## Ce1 Pt1 Si1 [No. 109], at 3 GPa
OFR2 results
optical reflectance for 589 nm light: 56.16 %
n(589 nm): 2.428
extinction coefficient κ (λ = 589 nm): 3.225
n(193 nm): 1.524
extinction coefficient κ (λ = 193 nm): 1.933

## A7 phosphorus, -3% biaxial strain in the (0001) plane, other dimensions held
rev-vdW-DF2 results
optical reflectance for 589 nm light: 62.09 %
n(589 nm): 4.846
extinction coefficient κ (λ = 589 nm): 4.118
n(193 nm): 1.089
extinction coefficient κ (λ = 193 nm): 3.165
measured: unstrained P (white, I-43m): refractive index 2.093 (at 657 nm)

## Cu1 Hf1 Li1 Nb1 Sn4 [No. 25], on the lattice of HfZrLiCuSn4
GGA-PBEsol results
optical reflectance for 589 nm light: 55.77 %
n(589 nm): 3.536
extinction coefficient κ (λ = 589 nm): 3.377
n(193 nm): 0.948
extinction coefficient κ (λ = 193 nm): 2.569

## Mg1 Se3 Sn3 Te1 [No. 25]
r²SCAN results
optical reflectance for 589 nm light: 53.43 %
n(589 nm): 4.580
extinction coefficient κ (λ = 589 nm): 2.863
n(193 nm): 1.251
extinction coefficient κ (λ = 193 nm): 1.612

## Hf1 Nb1 Pt1 S6 [No. 156]
r²SCAN results
optical reflectance for 589 nm light: 36.31 %
n(589 nm): 3.724
extinction coefficient κ (λ = 589 nm): 1.035
n(193 nm): 2.214
extinction coefficient κ (λ = 193 nm): 1.801

## FeNi9Pd2 [P4/mmm]
GGA-PBEsol results
optical reflectance for 589 nm light: 71.81 %
n(589 nm): 2.232
extinction coefficient κ (λ = 589 nm): 4.607
n(193 nm): 1.060
extinction coefficient κ (λ = 193 nm): 1.888

## CrIrTe [Cmcm], at 6 GPa
r2SCAN+rVV10 results
optical reflectance for 589 nm light: 56.36 %
n(589 nm): 5.045
extinction coefficient κ (λ = 589 nm): 3.114
n(193 nm): 1.504
extinction coefficient κ (λ = 193 nm): 1.995

## F3 In1 Nb1 [No. 221], on the lattice of VInF3
r²SCAN results
remark: doubtful: a missing or small moment may come from starting with too little spin, or none
optical reflectance for 589 nm light: 58.31 %
n(589 nm): 0.536
extinction coefficient κ (λ = 589 nm): 1.668
n(193 nm): 1.153
extinction coefficient κ (λ = 193 nm): 0.606

## Ni7 Re1 [No. 187]
GGA-PBEsol results
optical reflectance for 589 nm light: 69.22 %
n(589 nm): 3.350
extinction coefficient κ (λ = 589 nm): 4.962
n(193 nm): 1.689
extinction coefficient κ (λ = 193 nm): 1.925

## Ni2AgCu2In [P-6m2]
GGA-PBEsol results
optical reflectance for 589 nm light: 56.75 %
n(589 nm): 2.220
extinction coefficient κ (λ = 589 nm): 3.188
n(193 nm): 1.173
extinction coefficient κ (λ = 193 nm): 1.938

## Hf6CrSn2 [P-62m]
DFT-LDA results
optical reflectance for 589 nm light: 49.58 %
n(589 nm): 3.223
extinction coefficient κ (λ = 589 nm): 2.781
n(193 nm): 1.729
extinction coefficient κ (λ = 193 nm): 2.040

## Mo1 Ru5 [No. 65]
vdW-DF2 results
optical reflectance for 589 nm light: 73.45 %
n(589 nm): 3.596
extinction coefficient κ (λ = 589 nm): 5.750
n(193 nm): 0.618
extinction coefficient κ (λ = 193 nm): 2.397

## Cu1 Ga1 Mg4 [No. 97]
mBEEF results
optical reflectance for 589 nm light: 82.83 %
n(589 nm): 1.418
extinction coefficient κ (λ = 589 nm): 5.214
n(193 nm): 0.310
extinction coefficient κ (λ = 193 nm): 1.654

## 2H graphite (carbon), +1.5% uniaxial strain along [1-100], other dimensions held
r2SCAN+rVV10 results
optical reflectance for 589 nm light: 27.16 %
n(589 nm): 2.490
extinction coefficient κ (λ = 589 nm): 1.222
n(193 nm): 0.839
extinction coefficient κ (λ = 193 nm): 0.574
measured: unstrained C (graphite, P63/mmc): refractive index 2.5 (at 589 nm)

## In1 Ni2 [No. 63], +1.5% uniaxial strain along [100]
r²SCAN results
optical reflectance for 589 nm light: 55.95 %
n(589 nm): 1.863
extinction coefficient κ (λ = 589 nm): 2.953
n(193 nm): 1.352
extinction coefficient κ (λ = 193 nm): 2.265

## Ag1 Cd1 Cs1 S2 [No. 119]
mTASK results
optical reflectance for 589 nm light: 13.03 %
n(589 nm): 2.130
extinction coefficient κ (λ = 589 nm): 0.000
n(193 nm): 2.514
extinction coefficient κ (λ = 193 nm): 0.634

## Ni1 Si2 V2 [No. 127]
GGA-PBEsol results
optical reflectance for 589 nm light: 50.87 %
n(589 nm): 3.170
n(193 nm): 2.393
extinction coefficient κ (λ = 193 nm): 2.070

## Ge1 Si1 V6 [No. 200], at 6 GPa
GGA-PBEsol results
optical reflectance for 589 nm light: 56.43 %
n(193 nm): 1.733

## C6 Hf1 Si4 Ta1 [No. 8]
r²SCAN results
optical reflectance for 589 nm light: 23.59 %
n(589 nm): 2.844
extinction coefficient κ (λ = 589 nm): 0.332
n(193 nm): 1.871
extinction coefficient κ (λ = 193 nm): 1.664

## TaMoN [P4/nmm], -1% uniaxial strain along [001]
r²SCAN results
optical reflectance for 589 nm light: 47.59 %
n(589 nm): 3.590
extinction coefficient κ (λ = 589 nm): 2.516
n(193 nm): 1.681
extinction coefficient κ (λ = 193 nm): 2.829

## Hg1 Pb3 Te4 [No. 123], at 6 GPa
GGA-PBEsol results
optical reflectance for 589 nm light: 68.20 %
extinction coefficient κ (λ = 589 nm): 5.046
n(193 nm): 1.374
extinction coefficient κ (λ = 193 nm): 1.881

## L10 NbIr, +2% uniaxial strain along [001]
MN12-L results
optical reflectance for 589 nm light: 54.94 %
n(589 nm): 4.275
extinction coefficient κ (λ = 589 nm): 3.182
n(193 nm): 1.274
extinction coefficient κ (λ = 193 nm): 2.804

## MnGaNO [Pca21], on the lattice of ZnGaNO
HSE results
remark: doubtful
optical reflectance for 589 nm light: 14.52 %
extinction coefficient κ (λ = 589 nm): 0.139

## Ta2VO6 [P42/mnm], +3% biaxial strain in the (001) plane
GGA-PBEsol results
remark: not the ground state
optical reflectance for 589 nm light: 11.81 %
n(589 nm): 1.753
n(193 nm): 1.972

## N3 Ti4 [No. 139], at 7.5 GPa
r²SCAN results
optical reflectance for 589 nm light: 56.37 %
n(589 nm): 2.517
extinction coefficient κ (λ = 589 nm): 3.272
n(193 nm): 2.042
extinction coefficient κ (λ = 193 nm): 1.711

## Cu7 Si2 [No. 164], at 6 GPa
r²SCAN results
optical reflectance for 589 nm light: 40.67 %
n(589 nm): 1.867
extinction coefficient κ (λ = 589 nm): 2.090
n(193 nm): 1.636
extinction coefficient κ (λ = 193 nm): 1.920

## Pb3 Pt4 Y2 Zn1 [No. 115], on the lattice of Y2Pt4ZnGa3
GGA-PBEsol results
optical reflectance for 589 nm light: 48.08 %
n(589 nm): 2.327
extinction coefficient κ (λ = 589 nm): 2.619
n(193 nm): 1.722
extinction coefficient κ (λ = 193 nm): 1.864

## Cu1 F1 S1 Sr1 [No. 129], -3.6% uniaxial strain along [001], other dimensions held
HSE06+BSE results
optical reflectance for 589 nm light: 17.85 %
n(589 nm): 2.463

## C1 Ta1 Ti2 [No. 65]
TASK results
optical reflectance for 589 nm light: 51.84 %
n(589 nm): 3.225
extinction coefficient κ (λ = 589 nm): 2.989
n(193 nm): 1.843
extinction coefficient κ (λ = 193 nm): 2.269

## Ni1 Pt2 [No. 164]
r²SCAN results
optical reflectance for 589 nm light: 67.72 %
n(589 nm): 2.465
n(193 nm): 1.422
extinction coefficient κ (λ = 193 nm): 1.419

## Ba1 K2 O4 Pt1 [No. 119], +2% biaxial strain in the (001) plane
r²SCAN results
remark: doubtful: two programs disagree under PBEsol
optical reflectance for 589 nm light: 14.66 %
n(589 nm): 1.239
extinction coefficient κ (λ = 589 nm): 0.891

## 1T-PdSe2 [P-3m1]
GGA-PBEsol results
optical reflectance for 589 nm light: 74.33 %
n(589 nm): 2.237
extinction coefficient κ (λ = 589 nm): 4.938
n(193 nm): 1.614
extinction coefficient κ (λ = 193 nm): 1.065